According to PET-OMat-S (machine-learned potential), Co5Ru4 (I4/mmm) has a volume of 12.0 Å³ per atom. According to r2SCAN, AgBC₄N₄ (silver tetracyanoborate) (P4̄3m) (+1.6% biaxial strain in the (001) plane) has a median energy of the optical transitions of 8.193 eV, an energy relative to the unstrained cell of 0.095 meV/atom and a mean in-plane stress, positive in tension of 0.152 GPa. At the SevenNet-0+D3(BJ) (machine-learned potential) level, C₁₂H₃₂N₂O₉ (C2) shows an energy of formation of -0.51 eV per atom. According to PBEsol, Cs₃Au₂I (C2/c) has an energy of formation of -0.65 eV per atom. At the r2SCAN+D3(BJ) level, C₇H₄I₂Se (P2₁/m) (on the lattice of C7H4Br2Se) (remark: doubtful) shows a hole mass (harmonic mean over directions) of 1.188 m_e. According to LDA, Ca₃Ag₂Sn₂Sb₄ (P3̄m1) has a calculated band gap of 0.00 eV. At the r2SCAN level, MgHfF₆ (P3̄1c) shows a median energy of the optical transitions of 14.23 eV. According to PBEsol, Sc3Ni4Zn2 (C2/m) (on the lattice of Sc3Pd4Zn2) has a bulk modulus of 50 GPa.